compound, theory, remark, result
the reaction Al(CH3)2* + RhCl(CO)2* → Al(CH3)2Cl* + Rh(CO)2* on Al/Rh-terminated RhAl(110), rev-vdW-DF2, -, "d(Rh–Cl) at the transition state for the bond being cleaved 2.76 Å; length of the forming Al-Cl bond in the transition state 3.70 Å; imaginary frequency of the transition state (magnitude, rigid slab) 90 1/cm; q_Bader(ads) at the TS -0.63 e; zero-point vibrational energy correction to the forward reaction barrier -0.05 eV"
the reaction RhCl3* + Si* → RhCl2* + SiCl* on Si-terminated MnP-type RhSi(011) (axes b < a < c), rev-vdW-DF2, "the saddle has no imaginary mode on a rigid slab; the barrier may be too low, as DFT didn't follow the whole path", d(Rh–Cl) at the transition state for the bond being cleaved 2.43 Å; length of the forming Cl-Si bond in the transition state 2.49 Å; q_Bader(ads) at the TS -1.09 e; zero-point vibrational energy correction to the forward reaction barrier -0.01 eV